1. Si(100)-(2×1), with one OH and one H on each dimer, and every OH on the same side of the row, Ti atom (bonded to 4 I, and to O of the surface) of intact adsorbed TiI4, coverage 0.85 per nm²: r²SCAN+rVV10 (remark: the surface is metastable, as it has a lower form) shortest bond length Ti-I 2.58 Å, longest bond length Ti-I 2.62 Å, bond length Ti-O (to the surface) 2.20 Å, height above the adsorbate-free surface's top heavy atom 2.0 Å